Formula  System  Functional  Remark  Reaction enthalpy ΔH at T = 298 K [eV]
the reaction Rh(acac)3(g) + 5/2 SiH2Cl2(g) → RhSi(s) + 3 CH3CCH(g) + 3/2 SiCl2(g) + 3 CH2CO(g) + 2 HCl(g) + 3 H2O(g)  acac: acetylacetonate  ωB97M-V with measured sublimation enthalpies and rev-vdW-DF2's formation energy of the solid  this method missed its lab check  9.79
reaction Rh(cod)Cp(g) + 35/2 H2(g) → Rh(s) + 13 CH4(g)  cod: 1,5-cyclooctadiene  CCSD(T) with measured sublimation enthalpies  -  -12.31
reaction 5 Al(C2H5)3(g) + TaCl5(g) → Ta(s) + 5 Al(C2H5)2Cl(g) + 5/2 C2H4(g) + 5/2 C2H6(g)  -  CCSD(T) with measured sublimation enthalpies  -  -2.48
reaction Ru(Me-amd)2(CO)2(g) + 2 SiH3Cl(g) → RuSi(s) + 2 CH3NCCH2(g) + SiCl2(g) + 2 HCN(g) + 2 CO(g) + 6 H2(g)  Me-amd: N,N'-dimethylacetamidinate  ωB97M(2) with measured sublimation enthalpies and rev-vdW-DF2's formation energy of the solid  the same calculation in ωB97M-V missed its lab check  7.61
the reaction 6 Al(CH3CH(CH2)CH3)3(g) + Ru(chd)(CO)3(g) → RuAl6(s) + C6H6(g) + 9 CH3CH(CH3)CH3(g) + 9 CH3C(CH2)CH3(g) + 3 CO(g) + H2(g)  chd: 1,3-cyclohexadiene  CCSD(T) with measured sublimation enthalpies and rev-vdW-DF2's formation energy of the solid  -  -0.50
reaction Ir(EtCp)(cod)(g) + 15 (CH3)2NNH2(g) → Ir(s) + 15 CH3NCH2(g) + 15 HCN(g) + 51/2 H2(g)  cod: 1,5-cyclooctadiene  ωB97M(2) with measured sublimation enthalpies  the same calculation in ωB97M-V missed its lab check  21.01
reaction Ir(EtCp)(cod)(g) + AlH3(N(CH3)3)(g) → IrAl(s) + cyclo[C(CHCH3)CHCHCHCH](g) + 5 C2H4(g) + HCN(g) + 2 H2(g)  cod: 1,5-cyclooctadiene  ωB97M-V with measured sublimation enthalpies and rev-vdW-DF2's formation energy of the solid  this method missed its lab check  3.21
the reaction MoF6(g) + 7/6 Si3H8(g) → MoSi2(s) + 3/2 SiF4(g) + 14/3 H2(g)  -  CCSD(T) with measured sublimation enthalpies and rev-vdW-DF2's formation energy of the solid  -  -11.58
the reaction Ru(acac)3(g) + 3/4 (CH3)3CNH2(g) → Ru(s) + 57/8 C2H4(g) + 3 CO2(g) + 3/4 HCN(g)  acac: acetylacetonate  ωB97M-V with measured sublimation enthalpies  this method missed its lab check  4.83
reaction Ni(EtCp)2(g) + Al(CH3)3(g) → NiAl(s) + 2 cyclo[C(CHCH3)CHCHCHCH](g) + 3/8 CH3CCH(g) + H2(g) + 15/8 CH4(g)  -  ωB97M-V with measured sublimation enthalpies and rev-vdW-DF2's formation energy of the solid  this method missed its lab check  0.26
reaction MoF6(g) + 3/4 Si2Cl6(g) + 9/4 H2(g) → Mo(s) + 3/2 SiF4(g) + 9/2 HCl(g)  -  CCSD(T) with measured sublimation enthalpies  -  -5.84
reaction CoCp(CO)2(g) + 3 SiH2Cl2(g) → CoSi2(s) + SiCl2(g) + 5/2 C2H2(g) + 2 CO(g) + H2(g) + 4 HCl(g)  -  ωB97M-V with measured sublimation enthalpies and rev-vdW-DF2's formation energy of the solid  this method missed its lab check  7.58
reaction Pt(CH2CHCH2)2(g) + H2(g) → Pt(s) + 2 CH3CHCH2(g)  -  ωB97M(2) with measured sublimation enthalpies  the same calculation in ωB97M-V missed its lab check  -1.83
reaction 3 RhCp(CO)2(g) + 4/3 Si3H8(g) → Rh3Si4(s) + 3 CpH(g) + 6 CO(g) + 23/6 H2(g)  -  ωB97M-V with measured sublimation enthalpies and rev-vdW-DF2's formation energy of the solid  this method missed its lab check  -5.11
W(CO)6(g) + 2 SiH4(g) → WSi2(s) + 6 CO(g) + 4 H2(g)  -  ωB97M(2) with measured sublimation enthalpies and rev-vdW-DF2's formation energy of the solid  the same calculation in ωB97M-V missed its lab check  2.09
the reaction TiBr4(g) + 10/3 SiH3CH3(g) → TiSi2(s) + 4/3 SiBr3CH3(g) + 4 H2(g) + 2 CH4(g)  -  ωB97M-V with measured sublimation enthalpies and rev-vdW-DF2's formation energy of the solid  this method missed its lab check  -2.05